{"formula": "fluorite-type NiSi2", "case": "antimony on the nickel site", "xc": "r2SCAN meta-GGA", "remark": "not checked against measurements", "relaxation volume [Å³]": 28.6, "slope of the formation energy with tensile biaxial strain in the (001) plane [meV/%]": -177, "slope of the formation energy with tensile strain under uniaxial stress along [100] [meV/%]": -52}
{"formula": "the reaction iPr-amd* + H2O* → HiPr-amd* + OH* on Co(0001)", "case": "HiPr-amd: N,N'-diisopropylacetamidine, iPr-amd: N,N'-diisopropylacetamidinate", "xc": "harmonic transition-state theory on RPBE//rev-vdW-DF2", "log10 of the forward rate constant in s⁻¹ (200 °C, per site at unit coverages)": 6.1, "log10 of the forward rate constant in s⁻¹ (300 °C, per site at unit coverages)": 6.9, "log10 of the forward rate constant in s⁻¹ (400 °C, per site at unit coverages)": 7.5, "log10 of the backward rate constant in s⁻¹ (300 °C, per site at unit coverages)": 10.8}
{"formula": "Mo (100) surface", "sg": "Im-3m", "case": "15.8 Å thick slab, relaxed (1×1) surface cell, cleaved between planes 1.58 Å apart, topmost Mo atom", "xc": "r2SCAN meta-GGA", "remark": "r2SCAN probably overstates the clean faces' magnetism", "outward displacement from the bulk site [Å]": -0.17, "lateral displacement from the bulk site [Å]": 0.00, "Bader charge [e]": -0.14, "shortest Mo-Mo distance [Å]": 2.61}
{"formula": "near-interfacial V_O in an amorphous Al2O3/In3GaZn2O8 bilayer, both layers amorphous", "case": "interface 2, depth 5.2 Å into a-In3GaZn2O8, CN(In) = 2, CN(Zn) = 2", "xc": "HISS", "remark": "one site in one model; a lower structure may be missing; the same calculation in HSE06 missed its lab check", "effective correlation energy U (charge +1) [eV]": -1.21}
{"formula": "the gas-phase dissociative ionization e⁻ + RuCp(CO) → Ru(CO) + Cp⁺ + 2 e⁻", "xc": "B2GP-PLYP-D3(BJ)//ωB97X-D3(BJ)", "remark": "not checked against measurements", "thermochemical threshold energy at 0 K [eV]": 11.92}
{"formula": "gas-phase reaction PCl2I → PCl2 + I", "xc": "a collision-limit estimate on ωB97M(2)//PBE0-D3(BJ)", "remark": "not checked against measurements", "log10 of an upper bound on the high-pressure rate constant in s⁻¹ (200 °C)": -4.4, "log10 of an upper bound on the high-pressure rate constant in s⁻¹ (300 °C)": -0.8, "log10 of an upper bound on the high-pressure rate constant in s⁻¹ (400 °C)": 1.7}
{"formula": "amorphous InGaZnO4 with a low mass density of 4.75 g cm⁻³", "case": "O atom (bonded to 2 In and 1 Ga; 3.24 Å from the defect) at an O vacancy (charge 0; the missing O was bonded to 2 In and 1 Zn; nearest metals In at 2.1 Å, In at 2.2 Å, Zn at 2.5 Å, Zn at 2.8 Å and Zn at 3.6 Å)", "xc": "r2SCAN meta-GGA", "remark": "not checked against measurements; a learned potential made the glass; with the core hole its sign may differ", "initial-state O 1s binding-energy shift (relative to its element's mean in the defect-free film) [eV]": 0.08, "initial-state O 1s binding-energy shift (relative to the same atom without the defect) [eV]": -0.38}
{"formula": "polar o-ZrO2 with 9.38% of the cations replaced by Mg and 4.69% of the O sites left vacant as compensation", "case": "0 GPa, Zr29Mg3O61 quasirandom supercell, single configuration", "xc": "r2SCAN+rVV10", "remark": "a more distorted form of the stress-free polar phase is lower", "volume per cation site [Å³]": 33.63, "mean polar displacement of the anions from their fluorite sites [Å]": 0.222}
{"formula": "4H-SiC", "sg": "P63mc", "case": "interstitial W", "xc": "DD-RSH-CAM", "distance from the W atom to its nearest neighbour, C (charge +4) [Å]": 1.85, "distance from the W atom to its nearest neighbour, C (charge +3) [Å]": 1.98, "distance from the W atom to its nearest neighbour, C (charge +2) [Å]": 2.08, "distance from the W atom to its nearest neighbour, C (charge +1) [Å]": 2.19, "distance from the W atom to its nearest neighbour, C (charge 0) [Å]": 2.20}
{"formula": "bare Ru(0001) surface relative to amorphous SiO2 with 4.1 OH nm⁻²", "case": "initial uptake of (2,4-dimethylpentadienyl)(ethylcyclopentadienyl)ruthenium after the inhibitor trimethoxy(propyl)silane (100 Pa; a layer with a one-molecule gap in each cell wherever it stays), precursor pressure at the surface 10 Pa", "xc": "transition-state theory on rev-vdW-DF2//r2SCAN+rVV10 (no better than guessing on published processes)", "remark": "this method missed its lab check on sticking probabilities; first steps on ideal surfaces, not a film's selectivity; one patch of a glass that a learned potential made; the slab has a lower form; this approach missed its lab check on selectivity; uptake on SiO2 is rough", "log10 of the uptake rate on Ru(0001) over that on SiO2 (250 °C)": 8.1, "log10 of the uptake rate on Ru(0001) over that on SiO2 (350 °C)": 6.6}
{"formula": "amorphous MoO3 slab with a surface OH density of 4.1 per nm², modeling the native oxide on molybdenum", "case": "reaction SiMe2(NMe2)2 → SiMe2(NMe2)* + NMe2* (SiMe2(NMe2)2 = bis(dimethylamino)dimethylsilane), lateral cell area 1.46 nm², under 10 Pa of gas", "xc": "transition-state theory on HSE06-D3(BJ)//r2SCAN+rVV10", "remark": "r2SCAN+rVV10 missed its lab check on sticking probabilities; a structure isn't fully relaxed; an electron probably moves on adsorption; one patch of a glass that a learned potential made; the adsorbed molecule is an ion; the product can fall back, so it assumes a further step that takes 1 s; with estimated vibrations", "log10 of the net rate per site in s⁻¹, ignoring competing reactions (150 °C)": -7.7, "log10 of the net rate per site in s⁻¹, ignoring competing reactions (250 °C)": -6.6, "log10 of the net rate per site in s⁻¹, ignoring competing reactions (350 °C)": -5.8, "log10 of the net rate per site in s⁻¹, ignoring competing reactions (450 °C)": -5.4}
{"formula": "gas-phase dissociative electron attachment e⁻ + Si(tBu)F2 → SiF2⁻ + tBu", "xc": "CCSD(T)//ωB97X-D3(BJ)", "remark": "not checked against measurements", "thermochemical threshold energy at 0 K [eV]": 1.17}
{"formula": "m-HfO2", "case": "silicon–nitrogen complex (Si_Hf–N_i), charge 0, spin 1/2, about C1 symmetry, nucleus: O with 1 N at 1.33 Å and 2 Hf at 2.14 to 2.15 Å, 1.33 Å from the atom with the most spin", "xc": "HSE06 hybrid DFT", "remark": "this charge is never the stable one; the sign means little, as η is near 1", "quadrupole coupling eQVzz/h of ¹⁷O [MHz]": -10.9, "field-gradient asymmetry η": 0.92}
{"formula": "c-Si", "case": "nitrogen-vacancy complex (N_Si–V_Si), charge 0, spin 1/2, about Cs symmetry, nucleus: Si with 3 Si at 2.36 to 2.48 Å, 3.65 Å from the atom with the most spin, mean of 2 alike", "xc": "HSE06 hybrid DFT", "net spin on the atom (in its Voronoi cell) [electrons]": 0.031, "net s spin on the atom (in its PAW sphere) [electrons]": 0.004, "net p spin on the atom (in its PAW sphere) [electrons]": 0.005, "net d spin on the atom (in its PAW sphere) [electrons]": 0.003}
{"formula": "clean (0001) facet of Ru", "case": "pentakis(dimethylamido)tantalum adsorbed on a full inhibitor layer of aniline (bound by aniline → C6H6N* + ½ H2; 1.9 per nm²), less one molecule per cell,, in-plane cell area 1.57 nm²", "xc": "transition-state theory on optB88-vdW//r2SCAN+rVV10", "remark": "not checked against measurements; with estimated vibrations", "Arrhenius activation energy of molecular desorption (250 °C) [eV]": 1.26, "log10 of the rate constant of molecular desorption in s⁻¹ (150 °C)": 4.6, "log10 of the rate constant of molecular desorption in s⁻¹ (250 °C)": 7.5, "log10 of the rate constant of molecular desorption in s⁻¹ (350 °C)": 9.4}
{"formula": "amorphous Al2O3 surface with an OH density of 7.2 nm⁻²", "case": "reaction Mo(cht)(CO)3 → Mo(cht)(CO)2* + CO (Mo(cht)(CO)3 = tricarbonyl(cycloheptatriene)molybdenum) at a full inhibitor layer of aniline (bound by aniline + OH* → C6H6N* + H2O; 4.5 per nm²), less one molecule per cell,, lateral cell area 1.11 nm², under 10 Pa of gas", "xc": "transition-state theory on HSE06-D3(BJ)//r2SCAN+rVV10", "remark": "not checked against measurements; from a constrained structure, not a true saddle; one patch of a glass that a learned potential made; the slab has a lower form; with estimated vibrations", "log10 of the rate constant of the reaction from the adsorbed state in s⁻¹ (250 °C)": -34.8}
{"formula": "rutile TiO2/ZrO2 (100) superlattice", "case": "2 and 1 cation planes in turn, stress-free, space group Pnn2, the ideal rutile cell's axes", "xc": "DFT (PBEsol)", "remark": "the same calculation in PBEsol on the r2SCAN+rVV10 structure missed its lab check; the rutile cell can't hold a distortion that may lower it", "optical permittivity along a": 6.23, "optical permittivity along b": 6.30, "optical permittivity along c": 6.70}
{"formula": "gas-phase dissociative electron attachment e⁻ + HfCl2(NMe2)2 → HfCl2(NMe2)⁻ + NMe2", "xc": "B2GP-PLYP-D3(BJ)//ωB97X-D3(BJ)", "remark": "not checked against measurements", "thermochemical threshold energy at 0 K [eV]": 3.41}
{"formula": "pair of neutral Ni and Ge atoms in vacuum", "case": "zero of energy at infinitely separated atoms, lowest electronic state obtained", "xc": "scalar-relativistic Hartree-Fock", "remark": "not checked against measurements", "interaction energy (0.25 Å apart) [eV]": 9279.0, "interaction energy (0.3 Å apart) [eV]": 6062.8, "interaction energy (0.35 Å apart) [eV]": 4103.0, "interaction energy (0.4 Å apart) [eV]": 2760.0, "interaction energy (0.45 Å apart) [eV]": 1918.8, "interaction energy (0.5 Å apart) [eV]": 1380.8}
{"formula": "SiH(CH3)3 on the (111) surface of iridium", "xc": "r2SCAN+rVV10//rev-vdW-DF2", "remark": "the same calculation in rev-vdW-DF2 missed its lab check on binding energies", "harmonic free energy of adsorption at 10 Pa (200 °C) [eV]": 0.49, "harmonic free energy of adsorption at 10 Pa (300 °C) [eV]": 0.71, "harmonic free energy of adsorption at 10 Pa (400 °C) [eV]": 0.92}
{"formula": "tetragonal (P42/nmc) Hf0.5Zr0.5O2 with N on 1.56% of the anion sites and F on 1.56% of the anion sites", "case": "stress-free, one quasi-random Hf16Zr16O62NF cell", "xc": "DFT-LDA", "remark": "not checked against measurements", "shortest edge of the pseudocubic cell [Å]": 5.023, "middle edge of the pseudocubic cell [Å]": 5.024, "longest edge of the pseudocubic cell [Å]": 5.111}
{"formula": "Sn3PtBa", "sg": "I4mm", "case": "at the r2SCAN equilibrium geometry", "xc": "LAK", "ballistic conductance per area (across the (001) plane) [×10¹⁵ S/m²]": 0.283, "ballistic conductance per area (across the (100) plane) [×10¹⁵ S/m²]": 0.367, "ballistic conductance per area (across the (110) plane) [×10¹⁵ S/m²]": 0.364, "ballistic conductance per area (across the (101) plane) [×10¹⁵ S/m²]": 0.364, "ballistic conductance per area (across the (111) plane) [×10¹⁵ S/m²]": 0.363}
{"formula": "rearranged form of fluorinated β-Ga2O3(010), with terminal F and bridging F, after replacing 1.5 O per nm² by 2 F each", "case": "1.37 nm² slab cell", "xc": "r2SCAN+rVV10", "remark": "from a provisional projection", "mean ICOHP of the intact back bonds to F, O before the modification (surface Ga bonded to 1 F of the added atoms) [eV]": -4.55, "mean ICOHP of the intact back bonds to F, O after the modification (surface Ga bonded to 1 F of the added atoms) [eV]": -4.54}
{"formula": "pristine TiN (100) facet", "case": "C atom (in C4F6; bonded to F and 2 C; one of 2 alike) of reacted octafluorocyclobutane (split into C4F6 (on Ti) and 2 × F (on Ti)), adsorbed at an areal density of 0.86/nm²", "xc": "PBEsol ΔSCF on r2SCAN+rVV10 geometries", "remark": "not checked against measurements; other products may be lower; a charge-transfer final state, so the main line may lie higher", "core-level C 1s binding-energy shift (relative to C bonded to 2 F and 2 C in gaseous C4F8, after adding the adsorbate-free surface's work function) [eV]": -6.26}
{"formula": "an adlayer of CN on Al-terminated γ-TiAl(110)", "case": "1.37 nm² cell", "xc": "RPBE//rev-vdW-DF2", "remark": "not checked against measurements; the surface itself rearranges; lies above a mixture of thinner and denser layers in rev-vdW-DF2; may be far too high, as forms that rebuild the surface were set aside", "mean formation energy per adsorbate (11.7 per nm², against CH4(g), NH3(g) and H2(g)) [eV]": 2.35}
{"formula": "α-cristobalite SiO2(101) with 4.9 single silanols per nm²", "case": "adsorbed product of the step O-Sn(NMe2)3* + H2O → O-Sn(NMe2)2(OH)* + HNMe2 (earlier: Sn(NMe2)4 binds at O-H and loses NMe2 as HNMe2), coverage 0.61 per nm²", "xc": "r2SCAN on r2SCAN+rVV10 geometries", "remark": "the product may have lower forms", "shift of the vacuum level by the adsorbate (relative to the adsorbate-free surface) [eV]": -0.60}
{"formula": "AlPd (110) surface", "sg": "P213", "case": "outer planes as cut: AlPd/Pd/Pd/AlPd at depths of 0.0/0.7/1.0/1.7 Å", "xc": "RPBE//rev-vdW-DF2", "remark": "not checked against measurements", "work function [eV]": 4.34}
{"formula": "isolated Al adatom on Al(111) with in-surface Ge at a concentration of 1/4 ML", "xc": "transition-state theory on PBEsol with r2SCAN+rVV10's prefactor", "remark": "not checked against measurements; the added element's arrangement is assumed", "rate per path of hopping in the easiest direction (25 °C) [s⁻¹]": 1.2e+11}
{"formula": "hydrogenated amorphous silicon carbon nitride (SiCN:H) with 21 at.% H (model composition Si46N32C26H28)", "case": "reaction Si-C + HF → Si-F + H-C of one molecule with one Si-C bond, site selected for a low-lying product state, Si–C distance 1.91 Å, first shell of 2 N and 2 C for the attacked Si, 1 H and 3 Si for the leaving C, Si–C–neighbor angles 84°, 114°, 122°", "xc": "r2SCAN+rVV10", "remark": "barely checked against measurements; the glass is a bond-switching model; this glass's gap and easiest reactions may be those of defects; probably about 0.2 eV too low, to judge by coupled cluster on molecules", "transition-state energy (relative to the free gas and the empty glass) [eV]": 0.64, "activation barrier (from the molecule's lowest state beside the bond) [eV]": 1.33}
{"formula": "amorphous In-Ga-Zn oxide (In:Ga:Zn = 5:1:3)", "case": "O atom (bonded to 3 In and 1 Zn; 2.56 Å from the defect) at an O vacancy (charge +2; the missing O was bonded to 3 In and 1 Ga; nearest metals In at 2.3 Å, In at 2.3 Å, Ga at 2.5 Å, In at 2.6 Å and In at 3.4 Å)", "xc": "r2SCAN meta-GGA", "remark": "not checked against measurements; a learned potential made the glass; without the cell's charged background, about 0.2 eV higher per unit of positive charge; with the core hole its sign may differ", "initial-state O 1s binding-energy shift (relative to its element's mean in the defect-free film) [eV]": 0.03, "initial-state O 1s binding-energy shift (relative to the same atom without the defect) [eV]": 0.22}
{"formula": "La_ad on La-terminated C15-Al2La(100)", "case": "bulk-truncated surface, most stable termination", "xc": "RPBE", "remark": "the same calculation in r2SCAN missed its lab check on pure metals' adatoms; its lowest form is La on Al's site plus Al adatom; uses lower magnetic states in which it wasn't relaxed; this ideal face wouldn't be stable in equilibrium", "migration barrier (along the slower of two perpendicular surface axes) [eV]": 0.89, "activation energy of diffusion, formation plus migration (along the slower of two perpendicular surface axes, stoichiometric crystal at 300 °C) [eV]": 1.29, "migration barrier counted from the lowest metastable state on its path (along the slower of two perpendicular surface axes) [eV]": 0.78, "saddle-point energy relative to the unreconstructed defect (along the slower of two perpendicular surface axes) [eV]": 0.78, "migration barrier (along the faster of two perpendicular surface axes) [eV]": 0.25, "activation energy of diffusion, formation plus migration (along the faster of two perpendicular surface axes, stoichiometric crystal at 300 °C) [eV]": 0.65}
{"formula": "an isolated pair of neutral Na and Y atoms", "case": "lowest electronic state found, relative to the separate atoms", "xc": "scalar-relativistic r2SCAN", "remark": "not checked against measurements", "interaction energy (0.2 Å apart) [eV]": 8174.7, "interaction energy (0.25 Å apart) [eV]": 5109.5, "interaction energy (0.3 Å apart) [eV]": 3337.4, "interaction energy (0.35 Å apart) [eV]": 2276.2, "interaction energy (0.4 Å apart) [eV]": 1618.1, "interaction energy (0.45 Å apart) [eV]": 1191.3}